Calculated properties

Crystal & Space group & System & Functional & Remark & Result \\
\hline
HfO$_4$Zr & P2$_1$, no. 4 & Pt$_{i}$, atomically ordered alloy & HSE & a further charge may be stable; a lower state may be missing; this method missed its lab check & highest stable charge state 4 e \\
non-crystalline In–Ga–Zn oxide with [In]:[Ga]:[Zn] = 4:2:3 & - & O atom (neighbours Ga at 1.93 Å (which has 4 O), In at 2.10 Å (3 O), In at 2.10 Å (5 O), Zn at 2.30 Å (5 O); 3.19 Å from the defect) at an O vacancy holding one H (charge 0; as H on metal; the missing O was bonded to 3 In and 1 Zn; nearest metals In at 1.9 Å, In at 2.4 Å, Zn at 2.5 Å, In at 2.6 Å and Zn at 3.6 Å) & HSE06 on r²SCAN geometries & a learned potential made the glass; it may ionize in a larger cell; this form is never the stable one in HSE06 & s contribution to the local spin moment in the PAW sphere 0.008 electrons; on-site p spin magnetisation within the PAW radius 0.049 electrons \\
α-quartz GeO$_2$ & P3$_1$21, no. 152 & H$_{i}$-v$_{O}$, q = +1, point group C1 & HSE06 at r²SCAN's lattice & - & H–O bond length at the defect 0.990 Å; H···O distance from the defect H atom to the nearest acceptor it points toward 1.886 Å \\
zircon-type O$_4$SiZr & - & v$_{O}$-Al$_{Si}$, charge +1, atom: O with 1 Al at 1.72 Å and 2 Zr at 2.04 to 2.28 Å, 1.7 Å from the defect & HSE06 ΔSCF on r²SCAN geometries & such values missed their lab check & O 1s core-level shift relative to the perfect crystal -0.85 eV \\
Ca-doped GaAs (F-43m, 6.25% of Ga sites substituted, 1.4×10²¹ cm⁻³) & - & without spin-orbit coupling, periodic arrangement of neutral dopant atoms, undoped bulk r2SCAN cell dimensions & r²SCAN & not checked against measurements & free-hole-to-acceptor ratio p/N$_A$ 1 \\
reaction Al(CH$_3$O)I$_2$* → Al(CH$_3$O)I* + I* on Al-terminated D023-ZrAl$_3$(110) & - & - & rev-vdW-DF2 & this method puts whole depositions too far uphill & ΔE of reaction with adsorbates at infinite separation 0.01 eV \\
A-type La$_2$O$_3$ & - & Y$_{La}$, charge +1, spin 1/2, about C1 symmetry, nucleus: O with 5 La at 2.77 to 2.85 Å, 1 Y at 2.92 Å and 6 O at 2.96 to 3.14 Å, with the most spin & DD-PBE0 on HSE06 geometries & - & ¹⁷O Fermi contact term -35.4 MHz; axial component of the ¹⁷O hyperfine tensor, (A∥ − A$_{iso}$)/2 -120 MHz; ¹⁷O NQCC -15.4 MHz; net unpaired spin inside the atomic Voronoi polyhedron 0.842 electrons \\
CH$_2$ on Rh(100) & - & - & rev-vdW-DF2 & this method missed its lab check & formation energy with CH$_4$(g) and H$_2$(g) as reference states 0.55 eV \\
Ni-covered Ni$_2$Al$_3$(10-11) surface with Al termination (atomic Ni adlayer) & - & A = 1.21 nm² & r²SCAN+rVV10//rev-vdW-DF2 & not checked against measurements & E$_f$ per adsorbate at 4.1 nm⁻² (average, referenced to bulk Ni) -0.04 eV; E$_f$ per adsorbate at 6.6 nm⁻² (average, referenced to bulk Ni) -0.01 eV; E$_f$ per adsorbate at 8.3 nm⁻² (average, referenced to bulk Ni) -0.02 eV \\
hydroxylated m-HfO$_2$(-111) surface (OH coverage: 2.3 nm⁻² terminal, 2.3 nm⁻² bridging) & - & band of the antisymmetric Mo-O stretch of O bonded to Hf and Mo (the higher in wavenumber of 2 such; 2 modes per cell) at the reacting site after the step O-H* + O-MoO2Cl* → (O)2MoO2* + HCl (earlier: MoO2Cl2 binds at O-H and loses Cl as HCl), simulation cell of 1.3 nm² & GGA-PBEsol & such values missed their lab check in r2SCAN+rVV10; other bonds also changed, which the equation doesn't show; the product may have lower forms & intensity-weighted mean harmonic frequency 775 cm-1 \\
N$_2$H$_4$* dissociation to NH$_2$NH* + H* on C$_2$H$_5$/Ru(0001) with 5.9 C$_2$H$_5$ species/nm² & - & A = 1.02 nm² & harmonic transition-state theory on optB88-vdW//rev-vdW-DF2 & the same calculation in rev-vdW-DF2 missed its lab check on clean surfaces' barriers; any barrier to entering the layer is left out & log10 of the reactive sticking coefficient at 300 °C, neglecting site blocking by the layer -4.2 \\
rupture of the Hf–O linkage of Hf(OSiH$_3$)$_2$(OH)–OSiH$_3$ (a molecular model of hafnium silicate) on reaction with H$_3$PO$_4$ in water & - & 3 extra explicit H2O, [etchant] = 1 M, incoming ligand coordinates to the metal first & PBE0-D3(BJ)/SMD//B3LYP-D4 & this method missed its lab check; the metal has fewer neighbors than in many solids, so may react far more easily than its film; the metal may hold too few waters; ωB97M-V's barriers on metals are below measured ones; forms with a further bridge, which can be much lower, were left out & activation free energy at 25 °C (largest rise from the reactants or any earlier minimum) 61.4 kJ mol⁻¹; log10 of the pseudo-first-order Eyring rate constant per bond in s⁻¹ at 25 °C and 1 mol/L etchant 2.0 \\
P on Si's site with added H near the interface of HfO2/SiO2 on Si(001) & - & 3.1 Å into the Si from interface 1, the upper (001) face of Si against SiO2 & HSE & one site in one model; this method missed its lab check & P-31 Fermi contact hyperfine constant A$_{iso}$ of the most spin-polarized atom, charge state +1 440.4 MHz \\
MgO(111), hydroxylated, bridging OH at 13.1 per nm² & - & etch step *Mg + *OH + HF(g) → *Mg-F + H2O(g) (HF turning OH into H2O), in-plane cell area of 0.91 nm² & transition-state theory on HSE06-D3(BJ)//r²SCAN+rVV10 & not checked against measurements; the saddle may be that of another motion & base-10 logarithm of the reaction rate in s⁻¹ per unoccupied site, starting from the gaseous reactant at 1 Torr and 250 °C 0.0; base-10 logarithm of the reaction rate in s⁻¹ per unoccupied site, starting from the gaseous reactant at 1 Torr and 600 °C 1.4; log10 k (k in s⁻¹, reaction from the adsorbed state, 25 °C) -6.6; log10 k (k in s⁻¹, reaction from the adsorbed state, 250 °C) 2.0; log10 k (k in s⁻¹, reaction from the adsorbed state, 600 °C) 6.5 \\
second transition state in the aqueous oxidation of the Ge-Ge bond of GeH(GeH3)(OH)-GeH3 (a cluster model of germanium) by H2SO5 & - & 3 further explicit waters, etchant at 1 mol/L, its parts already together, multistep oxidation; at this point: H transfer & ωB97M-V/SMD//B3LYP-D4 & - & bond order (Wiberg) of the Ge–Ge linkage to the departing fragment 0.96; intrinsic atomic orbital partial charge on the central germanium atom 0.51 e; IAO-derived partial atomic charge on the Ge being displaced 0.29 e \\
C & Fd-3m, no. 227 & C$_{i}$-C$_{i}$, charge 0, C1 symmetry, local vibrational mode: the 3rd highest of 5 found about its light atoms, mostly of atoms other than the defect's C and C & RPBE at r²SCAN's lattice & the defect has a further local mode, which wasn't calculated & harmonic vibrational frequency 1718 cm-1 \\
the aqueous cleavage of the Zr-O bond of Zr(OSiH3)2(OH)-OSiH3 (a cluster model of a silicate of Zr) by H2O2 (keeping its O-O bond) & - & 3 further explicit waters, etchant at 1 mol/L, a path on which the metal first binds the new group & B3LYP-D4/C-PCM & this method missed its lab check; the metal has fewer neighbors than in many solids, so may react far more easily than its film; the metal may hold too few waters; ωB97M-V's barriers on metals are below measured ones; forms with a further bridge, which can be much lower, were left out & Gibbs free energy rise ΔG (25 °C, between the two barrier-defining points of ωB97M-V) 41.7 kJ mol⁻¹ \\
otherwise H-passivated Ge(110) surface & - & reaction GeH3Cl(g) → GeH3* + Cl* (dissociative adsorption) at two bonded surface atoms (bare Ge and bare Ge), surface supercell of 1.36 nm² & HSE06-D3(BJ)//r²SCAN+rVV10 with a ωB97M-V cluster correction & not checked against measurements & adsorption energy prior to reaction, negative for binding -0.57 eV; E(product) − E(separated reactants) -2.12 eV \\
gaseous GeCl3(OtBu) & - & name: (tert-butoxy)trichlorogermane & G0W0@ωB97X-D3(BJ)//ωB97X-D3(BJ) & - & ionisation energy of occupied level 7, counted from the highest, degenerate levels grouped 12.7 eV; ionisation energy of occupied level 8, counted from the highest, degenerate levels grouped 13.1 eV; ionisation energy of occupied level 9, counted from the highest, degenerate levels grouped 13.6 eV; ionisation energy of occupied level 10, counted from the highest, degenerate levels grouped 13.9 eV; ionisation energy of occupied level 11, counted from the highest, degenerate levels grouped 14.2 eV; ionisation energy of occupied level 12, counted from the highest, degenerate levels grouped 14.4 eV \\
CuAu-I ordered As$_2$GaIn & P-4m2, no. 115 & Sn$_{In}$-C$_{As}$, In and Ga in alternate (001) planes (the real alloy is mostly random), charge 0, Cs symmetry, local vibrational mode: the 2nd highest of 3 & RPBE at r²SCAN's lattice & - & harmonic vibrational frequency (64-site supercell, single k-point) 529 cm-1 \\
third reaction intermediate for HF$_2$⁻-induced rupture of the W-O bond in a WO$_2$(OH)-OWO$_2$OH cluster representing WO$_3$, in aqueous solution & - & 4 further explicit waters, etchant at 1 mol/L, a path on which the metal first binds the new group; at this point: with the bond whole and a new group other than water on the metal & ωB97M-V/SMD//B3LYP-D4 & - & W–O(leaving group) Wiberg bond index 0.24; intrinsic atomic orbital partial charge on the central tungsten atom 2.13 e; IAO-derived partial atomic charge on the O being displaced -0.83 e \\
substitutional Cl on the O site in amorphous In-Ga-O (In:Ga = 3:1) & - & at the oxygen site with four indium nearest neighbours at 2.15, 2.16, 2.17 and 2.21 Å prior to defect formation & HISS & a learned potential made the glass; not checked against measurements; one site in one model; includes a lasting rearrangement of the glass & ΔE for filling V_O with ½Cl$_2$ (q = 0 → +1, E$_F$ = E$_{CBM}$, negative if favorable) -2.26 eV; ΔE for filling V_O with ½Cl$_2$ (q = +2 → +1, E$_F$ = E$_{CBM}$, negative if favorable) -2.87 eV \\
rutile TiO2 & P42/mnm & Ir on Ti's site, charge +1, spin 1, about D2h symmetry, nucleus: O with 1 Ir at 1.91 Å and 2 Ti at 2.04 to 2.05 Å, 1.91 Å from the atom with the most spin, mean of 2 alike & HSE & - & smallest-magnitude principal value of the ¹⁷O hyperfine tensor -4.77 MHz; intermediate-magnitude principal value of the ¹⁷O hyperfine tensor 9.95 MHz; ¹⁷O HFC principal value A$_{ii}$ (greatest in magnitude) -20.9 MHz; core contribution to the ¹⁷O Fermi contact term 11.7 MHz \\
hydrogen-terminated silicon (110) with one Si-H bond per top-layer atom & - & etch step (*Si)(*SiH)2SiH + H2O(g) + NH3(g) → (*Si)(*SiH)2Si(OH) + H2(g) + NH3(g) (H2O replacing H, with NH3 as the proton's relay), in-plane cell area of 1.25 nm² & transition-state theory on r²SCAN+rVV10 & this method missed its lab check on barriers & log10 k (k in s⁻¹, reaction from the adsorbed state, 25 °C) -5.7; log10 k (k in s⁻¹, reaction from the adsorbed state, 250 °C) 0.9; log10 k (k in s⁻¹, reaction from the adsorbed state, 600 °C) 4.3 \\
hafnon (HfO$_4$Si) & - & P$_{Si}$-B$_{Si}$, ground-state configuration in each charge state & r²SCAN & the pair may not be bound; not checked against measurements & defect relaxation volume in charge state -2 at E$_F$ = E$_{VBM}$ -0.9 Å3; trace of the relaxation volume tensor for q = -2, E$_F$ at the CBM -8.8 Å3; formation energy shift per percent of tensile biaxial (001) strain, q = -2, at E$_F$ = E$_V$ 54 meV/%; strain derivative of the defect formation energy for uniaxial stress along [100] (tensile strain positive), charge state -2, E$_F$ at the VBM, minimum over defect orientations 22 meV/%; maximum strain derivative of the defect formation energy over orientations, uniaxial tension along [100], charge state -2, Fermi level at the VBM 29 meV/% \\
Cu$_3$Sn & Pmmn, no. 59 & D0a, cell axes b < c < a, (010) plane sheared toward [001], stress-free in all other components & r²SCAN & - & change in volume when sheared to 1.4% strain 0.0 %; change in volume when sheared to 3.5% strain 0.0 %; change in volume when sheared to 7% strain 0.1 %; change in volume when sheared to 8.8% strain 0.2 %; change in volume when sheared to 10.5% strain 0.3 %; change in volume when sheared to 12.2% strain 0.4 % \\
bare (-111) surface of the monoclinic polymorph of ZrO$_2$ & - & ordered monolayer of the carboxylic acid C13H23F3O2 (R-COOH → RCOO* + H*, R = 12,12,12-trifluorododecyl, H* on a surface anion), 4.51 molecules/nm², 2 per cell & r²SCAN+rVV10 on rev-vdW-DF2 geometries & this kind of calculation missed its lab check; such changes were mostly too negative & surface-dipole contribution to the work function change on coating (vacuum-level step, no band bending) 1.51 eV \\
HF$_2$⁻-induced rupture of the Ge–Ge bond in the model germanium cluster Ge(OH)$_3$-GeH$_3$ in water with NH$_4$⁺ present & - & reactants plus 3 explicit H2O, preformed etchant complex conc. 1 M, associative mechanism & r²SCAN-D4/SMD//B3LYP-D4 & this method missed its lab check; ωB97M-V's barriers for Ge and SiGe are far above those from measured etch rates & activation free energy at 25 °C (largest rise from the reactants or any earlier minimum) 139.7 kJ mol⁻¹; common logarithm of the transition-state theory (TST) rate per bond per second with 1 molar pre-associated etchant at 25 °C -11.7 \\
TiO$_2$ (anatase, 16 f.u.) with Ti partially replaced by 1 In and 1 V & - & most stable configuration found, fully relaxed cell, P1 symmetry, ideal anatase axes with a ≤ b & PBEsol on r²SCAN+rVV10 geometries & not checked against measurements & average titanium Born charge along a 6.40 e; mean Born charge of titanium in the b direction 6.27 e; average c-axis Born charge of titanium 5.60 e; average vanadium Born charge along a 6.81 e; mean Born charge of vanadium in the b direction 6.02 e; average c-axis Born charge of vanadium 6.08 e \\
the gas-phase abstraction Sc(Me-amd)Cp2 + H → Sc(CH3NC(CH2)NCH3)Cp2 + H2 & - & Me-amd: N,N'-dimethylacetamidinate & transition-state theory with Eckart tunneling on PBE0-D3(BJ)//ωB97X-D3(BJ) & not checked against measurements & log10 k at 100 °C (high-pressure limit, k in cm³ molecule⁻¹ s⁻¹) -13.7; log10 k at 200 °C (high-pressure limit, k in cm³ molecule⁻¹ s⁻¹) -13.2; log10 k at 300 °C (high-pressure limit, k in cm³ molecule⁻¹ s⁻¹) -12.8; log10 k at 400 °C (high-pressure limit, k in cm³ molecule⁻¹ s⁻¹) -12.5 \\
Ta & Im-3m, no. 229 & substitutional In (Ta site) at the 1/2⟨111⟩ dislocation of screw character, Burgers vector b = 1/2⟨111⟩, ξ = ⟨111⟩, linear defect density of 1 per 8.5 Å & RPBE on PBEsol geometries & the same calculation in r2SCAN missed its lab check & binding energy to the dislocation (positive = attractive) 0.06 eV \\
F on O's site in amorphous In-Ga-Zn oxide (In:Ga:Zn = 1:2:1) & - & at an O site originally bonded to Ga at 1.85 Å, Zn at 1.94 Å, In at 2.27 Å & DD-PBE0 & a learned potential made the glass; not checked against measurements; one site in one model & Fermi level, counted upwards from the conduction band minimum, at which the ion takes two electrons and parts into a neutral O vacancy and a distant ion (charge +1) 0.02 eV \\